DFT results

Q: What does r2SCAN+rVV10 give for Hg2CdS3 (Cc)?
A: The modulus of rigidity (G) is 14 GPa and the elastic modulus (E) is 39 GPa.